Computed values

Task: estimate the r2SCAN+rVV10 result for BaCa2I6 (space group R-3m).
Answer: formation energy from the elements -2.14 eV/atom

Task: estimate the DFT (PBEsol) result for Cs2SrMnI5Br (space group I4mm, #107).
Answer: formation energy from the elements -1.46 eV/atom